Calculated properties

Calculations on SrCuBi in P63/mmc, No. 194 with r2SCAN+rVV10 yield a volume of 27.1 Å^3/atom.
With r2SCAN, we obtain for Nd2Zn6Ge3 in P-62m a B_0 of 86 GPa.
With r2SCAN, we obtain for Na5SiAs3 in P21/c, No. 14 a phonon thermal conductivity κ_ph in the direction where it is highest, from the Boltzmann equation with r2SCAN at room temperature of 0.78 W m⁻¹ K⁻¹.
Calculations on MnFeGa in P4/mmm, No. 123 (double counting: fixed, bands: r2scan, kelvin: 600, wavelength: 5000) with r2SCAN+DMFT at 600 K with a fixed double counting yield a PM-phase bandgap E_g in the DMFT calculation of optical spectra of 0.0 eV, a R(5000 nm) from DMFT of 83 %, a DMFT absorption coefficient at 5000 nm of 26.7 per μm, a ratio of DMFT to DFT optical spectral weight up to 0.5 eV of 48 %, a DMFT solar absorptance of a flat surface of 40.9 % and a visible light transmittance of a 10 nm metal film (DMFT) of 23 %.